Computed values

Compound; Space group; System; Method; Remark; Result
TlBiTe2; -; (11-20) film, about 11 Å thick, with Lu for the outermost Bi; r²SCAN+rVV10; -; valence band maximum below the vacuum level 4.6 eV
gallium(II) sulfide; -; 2D form; DFT-PBEsol; -; valence band maximum below the vacuum level 6.3 eV
chalcopyrite magnesium silicon arsenide; I-42d; -; DFT-PBEsol; doubtful; "mean high-frequency relative permittivity 10.29; mean long-wavelength refractive index 3.208"
cubic LiCd3; Pm-3m; -; DFT-PBE; -; "G_H 12.98 GPa; VRH-averaged elastic modulus E 35.09 GPa; ΔH_mix from the Fm-3m end members Li and Cd -165.7 meV per atom; ν_VRH 0.352; v_L (polycrystal) 2.871 km/s; polycrystalline transverse sound velocity 1.374 km/s"